Simulation summary

- YAlO3 (yttrium orthoaluminate) (#167): LDA (VWN) calculated band gap 5.0 eV